First-principles data

Compound	Space group	Case	Method	Remark	Electron band mass [m_0]
barium metaniobate (BaNb₂O₆)	P3̄1m	-	r2SCAN meta-GGA	-	2.64
Cl8 Ti1 Zr1	P2	-	DFT-LDA	-	4.31
Cd1 S1 Se2 Te1 Zn3	Pmm2	-	DFT (PBE)	-	0.09
Pd1 Pt3 Si1 Sn3 Ti4	R3m	-	DFT (PBEsol)	-	1.32
Ga3 In1 N4	P3m1	-	DFT (PBEsol)	-	0.11
Ge1 Mg4 N8 Si3	P1	-	DFT-LDA	-	0.35
Ca12 Ge3 O4 Si1	Pmm2	-	rSCAN	-	0.09
Ge1 Si7 Sn2	Cm	-	DFT-LDA	-	0.27
YGaAl2O6	R3	-	revPBE	-	0.38
In2 S1 Se1	Pmn2₁	-	r2SCAN+D3(BJ)-ATM	-	0.29
half-Heusler TiNiSi	-	-	DFT (PBEsol)	-	0.88
Al1 In2 N4 Sc1	Pmmm	-	DFT (PBE)	-	0.14
Be2 Br1 Cl3	Cm	-	DFT-LDA	-	0.34
Ga2 In4 S3 Se3	Cm	-	PBE+D3(BJ)	-	0.24
Ga2 Se1 Te1	P6₃mc	-	r2SCAN+D3(BJ)	doubtful	0.14
SrCaScVO6	I-4	-	DFT (PBEsol)	-	1.07
Cd1 Cl4 Mg1	C2/m	-	PBEsol+D3	-	0.40
Pb2MoWO8	I-4	-	WC	-	1.10
Y2Sc6AlInN10	Pm	-	DFT-LDA	doubtful: the gap is so narrow that the bands may be inverted	0.31
rhombohedral boron nitride	-	free-standing 2D crystal, 1 layer	non-SCC DFTB+LJ (tight binding)	-	0.54
Hf2 N8 Si3 Zr1	P1	-	r2SCAN meta-GGA	-	1.04
AlIn4Ga3N8	P-4	-	DFT (PBE)	-	0.07
Mg2Sc2InGaC4	I-42m	-	DFT (PBEsol)	-	0.23
Cu2 S2 Se2 W1	P2	-	PBE+D3(BJ)	doubtful	0.92